Computed values

Q: What does HSE12s give for tetragonal LaFeGe3 (I4mm, tetragonal)?
A: The density of states within about 0.4 eV of the Fermi level is 0.342 states/eV per atom.

Q: What does HSE06 give for tetragonal Sc2SeSF2 (P4mm, tetragonal) (1/1 SL)?
A: The hole mass (harmonic mean over directions) is 0.468 m_e.

Q: What does r²SCAN give for MgPtAl (P63/mmc)?
A: The energy of formation is -0.86 eV/atom.

Q: What does PBEsol give for rhombohedral CsScTe2 (R-3m, rhombohedral)?
A: The energy of formation is -1.25 eV/atom.

Q: What does PET-OMat-S (machine-learned potential) give for trigonal ZrNbC (P3m1, trigonal) (1/1 SL)?
A: The volume is 15.6 Å³/atom.

Q: What does rev-vdW-DF2 give for a sheet of InSb2Te4 (two layers, parallel, Te over Sb) (remark: doubtful)?
A: The density of states within about 0.2 eV of the Fermi level is 0.488 states/eV per atom.

Q: What does PBEsol give for ScInNb2O8 (P2) (1 + 1 superlattice)?
A: The bulk modulus is 176 GPa.

Task: estimate the r²SCAN result for ScCo2Ga2 (I4/mmm).
Answer: energy of formation -0.28 eV/atom